DFT results

Within DFT-PBE, Cs at the Ba position (Cs$_\text{Ba}$) in BaCaAl$_{8}$ (Cmmm, orthorhombic) (1 in 4) is found to have a substitution energy E$_{sub}$ of 1.98 eV.